{"formula": "Ga₇WSi₈O₂₈(101̄) surface", "sg": "P1", "xc": "r²SCAN", "E_surf [J/m²]": 1.20}
{"formula": "magnesium tantalate(101̄0) surface", "sg": "P321", "xc": "r²SCAN", "E_surf [J/m²]": 1.33}
{"formula": "KAlTe₂", "sg": "C2/c", "xc": "HSE", "computed lowest direct bandgap [eV]": 2.85}
{"formula": "Ge₇CF₃₂", "sg": "I4̄3m", "xc": "HSE", "computed band gap [eV]": 7.96}
{"formula": "double perovskite strontium copper tellurate(101) surface", "xc": "r2SCAN+U", "remark": "may be polar", "E_surf [J/m²]": 1.35}
{"formula": "PaSbO5", "sg": "Cmce", "xc": "HSE", "computed lowest direct bandgap [eV]": 2.68, "computed E_gap with SO coupling [eV]": 2.70}
{"formula": "Zr₂Zn₂In(221) surface", "sg": "P4/mbm", "xc": "r²SCAN", "remark": "perhaps lowered by a distortion", "E_surf [J/m²]": 1.62}
{"formula": "CrPd₈", "sg": "I4/mmm", "xc": "r²SCAN", "modulus of rigidity (G) [GPa]": 46, "Young's modulus (Y) [GPa]": 127}